Task: estimate the r2SCAN result for tetragonal CoPdPt₂N (space group P4/mmm).
Answer: formation energy per atom 0.3 eV atom⁻¹

Q: What does LDA give for NaInS2 (space group P3m1)?
A: The formation energy per atom is -0.9 eV atom⁻¹.

Task: estimate the r2SCAN result for orthorhombic CaPd₂As₂P₂ (space group Immm).
Answer: formation energy per atom -0.5 eV atom⁻¹

Q: What does vdW-DF3-opt1 give for rhombohedral InGaSSe (space group R3m)?
A: The formation energy per atom is -0.5 eV atom⁻¹.